Compound  Symmetry  System  Method  Remark  Result
Y₂Pt₂In  #127  -  PET-MAD-S 1.6 (machine-learned potential)  -  softest optical mode frequency at q = 0 (negative if unstable) 35.10 1/cm
Mg₂ZnO₃  -  (001) surface slab, about 13 Å thick ({100} on the underlying cubic axes)  BLYP  -  calculated Eg^dir 2.514 eV
monostrontium ruthenate  #167  neutral O vacancy, 30-atom cell  HSE06  -  DOS within ~0.4 eV of EF 0.059 states/eV per atom; spin polarization near EF -81.95 %; net spin magnetisation per cell 12 Bohr magnetons; largest atomic spin magnetic moment 1.337 Bohr magnetons
Hf₅VC₂N₄  #156  -  r²SCAN  -  DOS within ~0.4 eV of EF 0.324 states/eV per atom
Sc₂SiSe  #166  (101̄0) surface plane, 10.9 Å film  HSE06  -  DOS within ~0.2 eV of EF 0.360 states/eV per atom
Mg₃Au₂In₄  #12  -  MS1  doubtful: it includes the strain energy of another functional's geometry  formation energy -0.34 eV/atom
Sr₄O₃F₂  #12  -  LDA  -  average electron effective mass 0.45 mₑ
BaGd2O4  Fd-3m  neutral Ba vacancy, 28-atom cell, from the pure elements  SevenNet-l3i5 (machine-learned potential)  -  energy of formation 7.79 eV
VP2O7  P1  neutral V-on-P antisite, 40-atom cell  v2-sregTM  -  net spin magnetisation per cell 4.045 Bohr magnetons; largest atomic spin magnetic moment 0.977 Bohr magnetons
Y₅Pd₄In  #123  (101) surface plane, 10.3 Å film  rev-vdW-DF2  -  DOS within ~0.2 eV of EF 0.644 states/eV per atom
MnFeAl₂  -  (110) surface slab, about 8 Å thick  PBEsol+DMFT  -  max. long-lived d moment (PM state) 2.923 Bohr magnetons; largest instantaneous d-electron local moment 3.194 Bohr magnetons
Cs₄O₅At  #79  N dopant on an O site (site 2 of 2), 1 in 15  PBEsol  -  substitutional energy 4.41 eV